Simulation summary

reaction CH₂CO* + O* → CHCO* + OH* on the Ir(111) surface by rev-vdW-DF2 (remark: this method missed its lab check) -> activation barrier from the separately adsorbed reactants 1.22 eV